## ordered Hf0.5Ti0.5Ta3Si2 [No. 38]
HSE06 results
computed E_gap: 0.00 eV

## B2NP [No. 31]
HSE06 results
computed E_gap: 1.35 eV

## ordered In0.25Al0.75Sb0.5As0.5 [No. 8], +0.8% biaxial strain in the (010) plane
r²SCANh results
computed E_gap: 0.70 eV

## Sc6Mg2C [No. 225], on the lattice of Mg2Sc6O
HISS results
computed E_gap: 0.00 eV

## InCu2BS4 [No. 82]
HSE06 results
computed E_gap: 2.46 eV

## SnZnNa2Se2S2 [No. 5]
PBEsol results
computed E_gap: 0.96 eV

## AuCo3Ca2 [No. 166], +2% biaxial strain in the (10-10) plane, other dimensions held
r²SCAN results
computed E_gap: 0.00 eV

## InSbTeSSe [Pm]
HSE06+D3(BJ) results
computed E_gap: 0.78 eV

## TiCdBaSe4 [No. 125]
DD-r²SCANH results
computed E_gap: 3.07 eV

## CuSeO3 [P-1], at 6 GPa
HSE06+D3(BJ) results
remark: not the ground state
computed E_gap: 3.09 eV
observed: CuSeO3 (phase not stated) at ambient pressure: band gap 3.9 eV

## AlBP2 [No. 31]
HSE06 results
computed E_gap: 1.30 eV

## InLi2RbBr5Cl [No. 1]
DD-r²SCANH results
computed E_gap: 5.99 eV

## ordered In0.6Al0.4P0.6As0.4 [No. 44]
PBEsol results
computed E_gap: 0.78 eV

## TiSi3C4 [No. 160]
RS-DDH results
computed E_gap: 1.77 eV

## CaRu2SiP [I4mm]
HSE06 results
computed E_gap: 0.00 eV

## Al2GeS [I-42d], -0.5% biaxial strain in the (110) plane
PBE0+SOC results
computed E_gap: 2.40 eV